Calculated properties

DD-PBE0 on HSE06 geometries predicts that the nitrogen self-interstitial adjacent to gallium-site scandium (Nᵢ–Sc_Ga) in gallium(III) nitride (GaN) (charge +2, spin 1/2, about Cs symmetry, nucleus: Ga with 4 N at 1.94 to 1.96 Å, 3.57 Å from the atom with the most spin) (remark: the isotropic part lacks core polarization) has an A_iso(⁶⁹Ga) of -6.09 MHz and a Ga-69 dipolar hyperfine constant A_dip (A∥ = A_iso + 2A_dip) of -0.31 MHz.